Computed values

Calculations on K2NpPuBr8 [P-1] with r2SCAN+U yield a number of 3p electrons per potassium atom in filled states of 6.0, an occupied K 3p band center relative to the valence band maximum of -12.87 eV, a number of 6d electrons per neptunium atom in filled states of 1.6, a number of 5f electrons per neptunium atom in filled states of 4.2, an occupied Np 5f band center relative to the valence band maximum of -0.39 eV and a number of 6d electrons per plutonium atom in filled states of 1.8.
With r2SCAN, we obtain for La3Zn4Ga4 [Immm] a number of 5d electrons per lanthanum atom in filled states of 2.3, an occupied La 5d band center relative to the Fermi level of -1.89 eV, a number of 4f electrons per lanthanum atom in filled states of 0.1, an occupied La 4f band center relative to the Fermi level of -1.35 eV, a number of 3d electrons per zinc atom in filled states of 9.9 and an occupied Zn 3d band center relative to the Fermi level of -7.34 eV.
With r2SCAN, we obtain for Mg5Pd6Au [Immm] a number of 4d electrons per palladium atom in filled states of 9.6, an occupied Pd 4d band center relative to the Fermi level of -3.03 eV, a number of 5d electrons per gold atom in filled states of 9.8 and an occupied Au 5d band center relative to the Fermi level of -4.57 eV.
With r2SCAN+U, we obtain for tetragonal perovskite bismuth cobaltite a number of 2p electrons per oxygen atom in filled states of 5.0 and an occupied O 2p band center relative to the valence band maximum of -2.71 eV.
Calculations on CaAsF5 [P21/c] with r2SCAN yield a number of 4s electrons per arsenic atom in filled states of 1.6, an occupied As 4s band center relative to the valence band maximum of -6.29 eV, a number of 4p electrons per arsenic atom in filled states of 1.3, an occupied As 4p band center relative to the valence band maximum of -4.22 eV, a number of 2p electrons per fluorine atom in filled states of 5.6 and an occupied F 2p band center relative to the valence band maximum of -2.75 eV.
With r2SCAN, we obtain for CaPtGe2 [Cmcm] a number of 5d electrons per platinum atom in filled states of 9.0, an occupied Pt 5d band center relative to the Fermi level of -4.02 eV, a number of 4s electrons per germanium atom in filled states of 1.5, an occupied Ge 4s band center relative to the Fermi level of -8.80 eV, a number of 4p electrons per germanium atom in filled states of 3.0 and an occupied Ge 4p band center relative to the Fermi level of -3.33 eV.
Calculations on RbSnH3 [Pnma] with r2SCAN yield a number of 4p electrons per rubidium atom in filled states of 6.0, an occupied Rb 4p band center relative to the valence band maximum of -10.83 eV, a number of 5s electrons per tin atom in filled states of 1.5, an occupied Sn 5s band center relative to the valence band maximum of -5.76 eV, a number of 5p electrons per tin atom in filled states of 2.6 and an occupied Sn 5p band center relative to the valence band maximum of -1.92 eV.
With r2SCAN, we obtain for LaAu4Zn2Al [R-3m] a number of 3d electrons per zinc atom in filled states of 10, an occupied Zn 3d band center relative to the Fermi level of -7.62 eV, a number of 3p electrons per aluminum atom in filled states of 2.7 and an occupied Al 3p band center relative to the Fermi level of -4.53 eV.
With r2SCAN+U, we obtain for BaCu(CO3)F2 [P63/m] a number of 5p electrons per barium atom in filled states of 6.0, an occupied Ba 5p band center relative to the valence band maximum of -10.61 eV, a number of 3d electrons per copper atom in filled states of 9.1, an occupied Cu 3d band center relative to the valence band maximum of -3.43 eV, a number of 2p electrons per carbon atom in filled states of 1.4 and an occupied C 2p band center relative to the valence band maximum of -6.32 eV.
Calculations on Ca3PtGe3 [C2/m] with r2SCAN yield a number of 5d electrons per platinum atom in filled states of 9.1, an occupied Pt 5d band center relative to the Fermi level of -3.46 eV, a number of 4s electrons per germanium atom in filled states of 1.6, an occupied Ge 4s band center relative to the Fermi level of -8.50 eV, a number of 4p electrons per germanium atom in filled states of 3.5 and an occupied Ge 4p band center relative to the Fermi level of -2.48 eV.
Calculations on lanthanum pentaphosphate [P1] with r2SCAN yield a number of 5d electrons per lanthanum atom in filled states of 1.0, an occupied La 5d band center relative to the valence band maximum of -3.62 eV, a number of 4f electrons per lanthanum atom in filled states of 0.2, an occupied La 4f band center relative to the valence band maximum of -2.40 eV, a number of 3p electrons per phosphorus atom in filled states of 1.2 and an occupied P 3p band center relative to the valence band maximum of -5.95 eV.
Calculations on Ni4Zn3Sn [I4/mmm] with r2SCAN yield a number of 5p electrons per tin atom in filled states of 3.5 and an occupied Sn 5p band center relative to the Fermi level of -4.55 eV.
Calculations on BaCu2Ge3O9·H2O [Cmcm] with r2SCAN+U yield a number of 5p electrons per barium atom in filled states of 5.9, an occupied Ba 5p band center relative to the valence band maximum of -11.48 eV, a number of 3d electrons per copper atom in filled states of 9.2, an occupied Cu 3d band center relative to the valence band maximum of -3.46 eV, a number of 4s electrons per germanium atom in filled states of 0.6 and an occupied Ge 4s band center relative to the valence band maximum of -8.42 eV.
Calculations on KTl2CdCl5 [Immm] with r2SCAN+rVV10 yield a number of 3p electrons per potassium atom in filled states of 6.0, an occupied K 3p band center relative to the valence band maximum of -12.69 eV, a number of 6s electrons per thallium atom in filled states of 2.0, an occupied Tl 6s band center relative to the valence band maximum of -3.17 eV, a number of 6p electrons per thallium atom in filled states of 0.7 and a number of 4d electrons per cadmium atom in filled states of 10.
With r2SCAN, we obtain for FeCoPt2 [P4/mmm] a number of 3d electrons per iron atom in filled states of 6.5, an occupied Fe 3d band center relative to the Fermi level of -3.63 eV, a number of 3d electrons per cobalt atom in filled states of 7.7, an occupied Co 3d band center relative to the Fermi level of -2.49 eV, a number of 5d electrons per platinum atom in filled states of 9.0 and an occupied Pt 5d band center relative to the Fermi level of -3.75 eV.
Calculations on CsNiPO4·6H2O [F-43m] with r2SCAN+U yield a number of 3p electrons per phosphorus atom in filled states of 1.1, an occupied P 3p band center relative to the valence band maximum of -4.40 eV, a number of 2p electrons per oxygen atom in filled states of 5.1 and an occupied O 2p band center relative to the valence band maximum of -3.11 eV.